First-principles data

compound, case, theory, remark, result
H/Si(110) at a coverage of one H on every top-layer Si atom, "etch step (*Si)(*SiH)Si(OH)2 + H2O(g) → (*Si)Si(OH)3 + *SiH2 (H2O breaking the Si-Si chain bond; once the site has reacted with 1 H2O), 1.25 nm² slab model", HSE06-D3(BJ)//r²SCAN+rVV10 with a ωB97M-V cluster correction, r2SCAN+rVV10 missed its lab check on barriers, activation barrier (from the adsorbed state) 1.80 eV; transition-state energy (relative to the separated reactants) 1.37 eV; reverse barrier 1.84 eV
"fluorinated anatase TiO2(101), with 5.2 terminal F and 5.2 bridging F per nm²", "etch step *TiF + *O + HF(g) + H2O(g) → *TiF-F + *O-H + H2O(g), where F is shared with Ti (HF splitting its H-F bond over TiF and O, with H2O as the proton's relay), at a site with one Ti that starts bonded to O at 1.86, O at 1.93, O at 1.93, O at 1.96, O at 2.00 and F at 1.98 Å, 1.16 nm² cell", HSE06-D3(BJ)//r²SCAN+rVV10, not checked against measurements; a barrierless path may exist; a higher saddle may lie on the way; the saddle covers only a later part of the step, "activation barrier (from the start of the path) 0.73 eV; transition-state energy (relative to the separated reactants) 0.00 eV; overall barrier (largest rise from any state to a later one, desorption included) 1.42 eV"
α-AlF3 (11-20) surface, "ligand transfer F* + Hacac → acac* + HF, which hands acac to a top Al atom (originally bonded to 5 F), A = 1.39 nm² per surface cell", RPBE//r²SCAN+rVV10, r2SCAN+rVV10 missed its lab check on barriers; a lower path may exist; the saddle may be that of another motion, activation barrier (from the adsorbed state) 0.91 eV; transition-state energy (relative to the separated reactants) -0.05 eV; reverse barrier (from the adsorbed products) 0.85 eV
"Ge(111), with one H on each top Ge atom", "etch step (*Ge)3GeBr + HCl(g) → (*Ge)2GeBrCl + *GeH (HCl breaking the Ge-Ge back bond), 1.25 nm² cell", RPBE//r²SCAN+rVV10, r2SCAN+rVV10 missed its lab check on barriers, activation barrier (from the adsorbed state) 2.33 eV; transition-state energy (relative to the separated reactants) 2.31 eV; reverse barrier 1.21 eV
otherwise clean InAs(001)-β2(2×4), "reaction AsH3(g) + CH3* → AsH2* + CH4(g) (exchange with a surface group; the molecule's H atom bonds to the surface group's C atom, and the rest of the molecule stays on the surface) at a surface In atom at the trench's edge, a neighbouring As bears H, 2.96 nm² cell", RPBE//r²SCAN+rVV10, not checked against measurements, "activation barrier (from the adsorbed state) 1.11 eV; transition-state energy (relative to the separated reactants) 1.14 eV; reverse barrier (from the adsorbed products) 1.62 eV; overall barrier (largest rise from any state to a later one, desorption included) 1.14 eV"
clean TiC(100) surface, "etch step CF4(g) → CF3 (near the surface, with no covalent bond to it) + F (on 1 Ti) (CF4 breaking its C-F bond), A = 1.21 nm² per surface cell", RPBE//r²SCAN+rVV10, not checked against measurements, activation barrier (from the adsorbed state) 1.72 eV; transition-state energy (relative to the separated reactants) 1.91 eV; reverse barrier 0.22 eV; overall barrier (largest rise from any state to a later one) 1.91 eV
α-cristobalite SiO2(101) slab with 4.9 single Si–OH groups per square nanometer of surface, "reaction O-H* + GeCl4 + NMe3 → O-GeCl3* + NMe3·HCl (first ligand exchange), lateral cell size 1.63 nm²", rev-vdW-DF2//r²SCAN+rVV10, r2SCAN+rVV10 missed its lab check on barriers, "activation barrier (from the adsorbed state) 0.60 eV; transition-state energy (relative to the separated reactants) -0.75 eV; reverse barrier (from an intermediate) 0.95 eV; overall barrier (largest rise from any state to a later one, desorption included) 1.25 eV"
bare AlAs(001)-c(4×4)β, "reaction Al(CH3)3(g) → Al(CH3)2* + CH3* (dissociative adsorption) at the two atoms of one dimer (bare As and bare As), mid-block dimer, 1.28 nm² cell", r²SCAN+rVV10, this method missed its lab check on barriers, activation barrier (from the adsorbed state) 1.39 eV; transition-state energy (relative to the separated reactants) 0.75 eV; reverse barrier 1.92 eV; overall barrier (largest rise from any state to a later one) 1.39 eV
amorphous phase of Ta2O5, "reaction Ta-O + H2S → Ta-SH + H-O of one molecule with one Ta-O bond, at the bond giving the lowest saddle point located", r²SCAN on r²SCAN+rVV10 geometries, "barely checked against measurements; a learned potential made the glass; probably about 0.2 eV too low, to judge by coupled cluster on molecules; the search is unsure in glasses with a metal; not counting bonds whose product is barely a minimum; the attacked bond doesn't fully break; a higher saddle may lie on the way; includes the molecule's move from another atom, where it may react more easily", activation barrier (from the molecule's lowest state beside the bond) 0.76 eV
unpassivated Al(111) surface, "reaction Me* + H* → CH4 (ligand's removal by adsorbed hydrogen; following CH4 → Me* + H*), lateral cell area of 1.10 nm²", rev-vdW-DF2//r²SCAN+rVV10, not checked against measurements, activation barrier 0.99 eV; reverse barrier (from the adsorbed products) 1.76 eV
pristine In0.5Ga0.5As(110), "etch step COF2(g) → COF (on 1 As) + F (on 1 In) (COF2 breaking its C-F bond), 1.46 nm² slab model", HSE06-D3(BJ)//r²SCAN+rVV10, not checked against measurements; the alloy is an ordered stand-in; the path starts from an adduct; the saddle covers only a later part of the step, activation barrier (from the adsorbed state) 0.16 eV; transition-state energy (relative to the separated reactants) -0.20 eV; overall barrier (largest rise from any state to a later one) 0.16 eV
"clean, dimer-reconstructed Si0.5Ge0.5(100) with buckled dimers in a p(2×2) cell", "etch step (*Ge)2(*SiF)GeF → the surface without it + GeF2(g) (GeF2 leaving, with its neighbour's F; once the site has reacted with 1 F2), 1.22 nm² slab model", RPBE//r²SCAN+rVV10, r2SCAN+rVV10 missed its lab check on barriers; for the first to leave a perfect terrace; it's only for a move to another site; one random arrangement of the alloy; other bonds change too; the saddle covers only part of the step; the saddle may be that of another motion, "activation barrier 3.16 eV; reverse barrier (from an intermediate) 0.66 eV; overall barrier (largest rise from any state to a later one, desorption included) 3.37 eV"
α-Al2O3(0001) hydroxylated to 15.3 bridging OH/nm², "reaction O-H* + O-W(NtBu)2(NMe2)* → (O)2W(NtBu)2* + HNMe2 (later ligand exchange; following O-H* + W(NtBu)2(NMe2)2 → O-W(NtBu)2(NMe2)* + HNMe2; the grafted W is bonded to one O and two OH of the surface), lateral cell size 1.37 nm²", RPBE//r²SCAN+rVV10, r2SCAN+rVV10 missed its lab check on barriers, activation barrier 0.19 eV; reverse barrier (from the adsorbed products) 0.15 eV
hydroxylated hexagonal La2O3(0001) (10.0 OH nm⁻²), "reaction O-AlMe2* + H2O → O-AlMe(OH)* + CH4 (co-reactant's ligand exchange; following O-H* + AlMe3 → O-AlMe2* + CH4; the grafted Al is bonded to one O and one OH of the surface), lateral cell area of 1.20 nm²", r²SCAN+rVV10, this method missed its lab check on barriers; a higher saddle may lie on the way; the barrier may be largely the molecule's release from another site, activation barrier (from the adsorbed state) 1.13 eV; transition-state energy (relative to the separated reactants) 0.07 eV; reverse barrier (from the adsorbed products) 1.97 eV
otherwise clean germanium(111)-2×2 with adatoms, "reaction CH3* + H* → CH4(g) (recombinative desorption) at an adatom and the nearest rest atom (Ge-CH3 and Sn-H), lateral cell area of 1.66 nm²", HSE06-D3(BJ)//r²SCAN+rVV10, r2SCAN+rVV10 missed its lab check on barriers, activation barrier 2.28 eV; reverse barrier (from the adsorbed products) 2.45 eV
β-Si3N4(0001) surface with 6.0 NH2/nm² and 6.0 NH/nm², "reaction N-H* + B(OEt)3 → N-B(OEt)2* + EtOH (first ligand exchange), lateral cell size 1.50 nm²", RPBE//r²SCAN+rVV10, r2SCAN+rVV10 missed its lab check on barriers, "activation barrier (from the adsorbed state) 1.58 eV; transition-state energy (relative to the separated reactants) 1.99 eV; reverse barrier (from the adsorbed products) 1.10 eV; overall barrier (largest rise from any state to a later one, desorption included) 1.99 eV"
unpassivated Re(0001) surface, "reaction NH3 → NH2* + H* (dissociative adsorption), lateral cell area of 1.05 nm²", r²SCAN+rVV10, this method missed its lab check on barriers, activation barrier (from the adsorbed state) 1.17 eV; transition-state energy (relative to the separated reactants) -0.06 eV; reverse barrier 1.61 eV
clean Si(001)-2×1 at an in-plane strain of −1.5%, "reaction Ga (adatom) + Si (top layer) → Ga (top layer) + Si (adatom) (an adatom's exchange into the top layer), lateral cell area of 2.29 nm²", rev-vdW-DF2//r²SCAN+rVV10, not checked against measurements, activation barrier (largest rise from a minimum to a saddle) 1.54 eV; reverse barrier (largest rise from a minimum to a saddle) 0.85 eV
Ti(0001) at a terrace loading of 3.4 Br/nm², "etch step *TiBr2 + *Br → TiBr3(g) (the Ti is an adatom, and takes Br from the terrace), A = 1.19 nm² per surface cell", r²SCAN+rVV10, not checked against measurements; a higher saddle may lie on the way; r2SCAN+rVV10's magnetism here may be an artefact, activation barrier 0.14 eV; reverse barrier (from the adsorbed products) 0.03 eV
"hydroxylated monoclinic HfO2(-111), with 2.3 terminal OH and 2.3 bridging OH per nm²", "reaction O-H* + O-InMe2* → (O)2InMe* + CH4 (later ligand exchange; following O-H* + InMe3 → O-InMe2* + CH4; the grafted In is bonded to one O and one OH of the surface), 1.31 nm² cell", HSE06-D3(BJ)//r²SCAN+rVV10, r2SCAN+rVV10 missed its lab check on barriers, activation barrier 1.68 eV; reverse barrier (from the adsorbed products) 1.25 eV
adsorbate-free GaAs(001) with the c(4×4)α structure, "reaction AsH2C(CH3)3(g) → AsHC(CH3)3* + H* (dissociative adsorption; AsHC(CH3)3 goes to the Ga atom and H to the As atom) at the two atoms of one dimer (bare Ga and bare As), the block's central dimer, A_cell = 1.28 nm²", RPBE//r²SCAN+rVV10, r2SCAN+rVV10 missed its lab check on barriers, activation barrier (from the adsorbed state) 1.10 eV; transition-state energy (relative to the separated reactants) 0.94 eV; reverse barrier 0.85 eV
H-precovered GaN(000-1), "reaction InCH3(g) + H* → InH(CH3)* (insertion in a surface bond) at a surface N atom, H-covered to 0.75 monolayer, 1.05 nm² periodic surface cell", r²SCAN+rVV10, not checked against measurements, activation barrier (from the adsorbed state) 1.53 eV; transition-state energy (relative to the separated reactants) 0.25 eV; reverse barrier 1.24 eV
"hydroxylated bixbyite Y2O3(111), with 3.1 bridging OH per nm²", "reaction O-H* + Ti(NMe2)4 → O-Ti(NMe2)3* + HNMe2 (first ligand exchange), 1.94 nm² cell", r²SCAN+rVV10, this method missed its lab check on barriers; a higher saddle may lie on the way; other bonds change too, "activation barrier (from the adsorbed state) 1.13 eV; overall barrier (largest rise from any state to a later one, desorption included) 1.13 eV"
amorphous AlOF, "ligand transfer F* + SiBr4 → Br* + SiFBr3, which hands Br to a top Al atom (originally bonded to 4 F and 2 O), 1.39 nm² cell", HSE06-D3(BJ)//r²SCAN+rVV10, r2SCAN+rVV10 missed its lab check on barriers; a lower path may exist; one site of one small amorphous model; the barrier may be largely the molecule's release from another site; the starting site has a lower form, activation barrier (from the adsorbed state) 1.42 eV; transition-state energy (relative to the separated reactants) 0.65 eV; reverse barrier (from the adsorbed products) 0.75 eV